| Formula | Symmetry | Method | Remark | Energy of mixing from CsMgZn3As3 and CsMgZn3P3 in the Pmm2 structure [meV/atom] |
|---|---|---|---|---|
| Cs2Mg2Zn6As5P | Fmm2 | r2SCAN0 | doubtful: it includes the strain energy of another functional's geometry | -0.026 |
| Cs2Mg2Zn6AsP5 | Fmm2 | r2SCAN-L | doubtful: it includes the strain energy of another functional's geometry | 4.339 |